Calculated properties

Co3Si2(10-10) slab [P-3m1], 9.7 Å film by PBEsol -> workfunction 4.68 eV
Cd5STeSe3 [Cm] by r2SCAN -> DOS near EF (about ±0.4 eV) 0.133 states/eV per atom
Ag3AuZn8Zr4 [Imm2] by PET-OMAD-S (machine-learned potential) -> formation enthalpy -0.28 eV/atom
MoS4Sn3Te4 [Cm] by r2SCAN -> DOS near EF (about ±0.4 eV) 0.472 states/eV per atom
Ti3V2CN4 [I4mm] by r2SCAN -> DOS near EF (about ±0.4 eV) 0.492 states/eV per atom
MoTaW2 [Pmmm], neutral W vacancy (VW) (next to 4 Ta and 4 W), 32-atom cell by PBEsol -> DOS near EF (about ±0.4 eV) 0.575 states/eV per atom
SrAg2Te2 [C2/c], (110) surface, 9.7 Å film by HSE06 -> E_vac − E_CBM 3.19 eV
In5P2As3 [C2], (100) surface, 9.5 Å film by PBEsol -> IP 4.74 eV